{"formula": "amorphous oxide of Ga and Zn in the atomic ratio 5:1", "case": "Ga atom (bonded to 5 O; 3.24 Å from the defect) at an O vacancy with one H 3.9 Å away (charge +1; as H on metal; the missing O was bonded to 3 Ga; the metals nearest to the vacant site are Ga at 1.8 Å, Ga at 2.1 Å, Ga at 2.4 Å, Ga at 2.9 Å and Ga at 3.2 Å)", "xc": "HSE06 on r²SCAN geometries", "remark": "such values missed their lab check; a learned potential made the glass", "⁷¹Ga quadrupolar coupling constant C_Q [MHz]": -14.9}
{"formula": "Ga2O3 in the amorphous phase", "case": "Ga atom (bonded to 5 O; 3.99 Å from the defect) at an O vacancy (charge 0; the missing O was bonded to 3 Ga; nearest metals Ga at 1.4 Å, Ga at 1.5 Å, Ga at 2.3 Å, Ga at 3.3 Å and Ga at 3.3 Å)", "xc": "LAK on r²SCAN geometries", "remark": "such values missed their lab check; a learned potential made the glass", "⁷¹Ga quadrupolar coupling constant C_Q [MHz]": -13.7}
{"formula": "amorphous oxide of In and Ga in the atomic ratio 1:2", "case": "Ga atom (bonded to 4 O at 1.78 to 1.87 Å), pristine, quenched model 8", "xc": "r²SCAN with semicore states", "remark": "such values missed their lab check; a learned potential made the glass; the sign means little, as η is near 1", "⁷¹Ga quadrupolar coupling constant C_Q [MHz]": -19.4}